Task: estimate the r2SCAN+rVV10 result for amorphous Al66Si34 oxide (remark: a learned potential made the glass; this method failed its lab check; its conductivities tend to be low).
Answer: κ_AF at 300 K 1.20 W m-1 K-1 and thermal diffusivity D at T = 300 K 0.541 mm²/s

Task: estimate the r2SCAN+rVV10 result for amorphous Si76Al24 oxynitride with 18% N (remark: a learned potential made the glass; this method failed its lab check; its conductivities tend to be low).
Answer: κ_AF at 300 K 1.02 W m-1 K-1 and thermal diffusivity D at T = 300 K 0.539 mm²/s

Q: What does r2SCAN+rVV10 give for amorphous Hf80Zr20 oxynitride with 50% N (remark: a learned potential made the glass; this method failed its lab check; its conductivities tend to be low)?
A: The κ_AF at 300 K is 0.829 W m-1 K-1 and the thermal diffusivity D at T = 300 K is 0.338 mm²/s.

Task: estimate the r2SCAN+rVV10 result for amorphous hafnium lanthanum titanium oxide (La/(Hf+La+Ti) = 0.21, Ti/(Hf+La+Ti) = 0.06) (remark: a learned potential made the glass; this method failed its lab check; its conductivities tend to be low).
Answer: κ_AF at 300 K 0.787 W m-1 K-1 and thermal diffusivity D at T = 300 K 0.325 mm²/s

Q: What does r2SCAN+rVV10 give for glassy Ge5Te66Se29 (at.%) (remark: a learned potential made the glass; this method failed its lab check; its conductivities tend to be low)?
A: The κ_AF at 300 K is 0.137 W m-1 K-1 and the thermal diffusivity D at T = 300 K is 0.119 mm²/s.

Task: estimate the r2SCAN+rVV10 result for glassy Cu30As10Te54Se6 (at.%) (remark: a learned potential made the glass; this method failed its lab check; its conductivities tend to be low).
Answer: κ_AF at 300 K 0.196 W m-1 K-1 and thermal diffusivity D at T = 300 K 0.128 mm²/s

Q: What does r2SCAN+rVV10 give for glassy B54C46 (at.%, density 1.868 g/cm³) (remark: a learned potential made the glass; this method failed its lab check; its conductivities tend to be low)?
A: The κ_AF at 300 K is 1.42 W m-1 K-1 and the thermal diffusivity D at T = 300 K is 0.742 mm²/s.

Task: estimate the r2SCAN+rVV10 result for glassy (SiO2)0.639(SrO)0.33(Al2O3)0.031 (remark: a learned potential made the glass; this method failed its lab check; its conductivities tend to be low).
Answer: κ_AF at 300 K 0.657 W m-1 K-1 and thermal diffusivity D at T = 300 K 0.355 mm²/s

Q: What does r2SCAN+rVV10 give for glassy Si63H19N18 (density 2.310 g/cm³) (remark: a learned potential made the glass; this method failed its lab check; its conductivities tend to be low)?
A: The κ_AF at 300 K is 0.688 W m-1 K-1 and the thermal diffusivity D at T = 300 K is 0.383 mm²/s.

Task: estimate the r2SCAN+rVV10 result for glassy In5Ge8Se87 (at.%) (remark: a learned potential made the glass; this method failed its lab check; its conductivities tend to be low).
Answer: κ_AF at 300 K 0.135 W m-1 K-1 and thermal diffusivity D at T = 300 K 0.105 mm²/s

Task: estimate the r2SCAN+rVV10 result for amorphous hafnium tantalum aluminum oxide (Ta/(Hf+Ta+Al) = 0.27, Al/(Hf+Ta+Al) = 0.17) (remark: a learned potential made the glass; this method failed its lab check; its conductivities tend to be low).
Answer: κ_AF at 300 K 0.768 W m-1 K-1 and thermal diffusivity D at T = 300 K 0.312 mm²/s

Q: What does r2SCAN+rVV10 give for glassy TiO2–ZrO2 (85 mol% TiO2, 15 mol% ZrO2) (remark: a learned potential made the glass; this method failed its lab check; its conductivities tend to be low)?
A: The κ_AF at 300 K is 1.19 W m-1 K-1 and the thermal diffusivity D at T = 300 K is 0.447 mm²/s.

Task: estimate the r2SCAN+rVV10 result for amorphous Ge16Se84 (remark: a learned potential made the glass; this method failed its lab check; its conductivities tend to be low).
Answer: κ_AF at 300 K 0.130 W m-1 K-1 and thermal diffusivity D at T = 300 K 0.102 mm²/s

Task: estimate the r2SCAN+rVV10 result for amorphous Sb15Se85 (remark: a learned potential made the glass; this method failed its lab check; its conductivities tend to be low).
Answer: κ_AF at 300 K 0.134 W m-1 K-1 and thermal diffusivity D at T = 300 K 0.105 mm²/s

Q: What does r2SCAN+rVV10 give for glassy S70Ga30 (remark: a learned potential made the glass; this method failed its lab check; its conductivities tend to be low)?
A: The κ_AF at 300 K is 0.228 W m-1 K-1 and the thermal diffusivity D at T = 300 K is 0.153 mm²/s.

Q: What does r2SCAN+rVV10 give for glassy As17Se83 (at.%) (remark: a learned potential made the glass; this method failed its lab check; its conductivities tend to be low)?
A: The κ_AF at 300 K is 0.142 W m-1 K-1 and the thermal diffusivity D at T = 300 K is 0.109 mm²/s.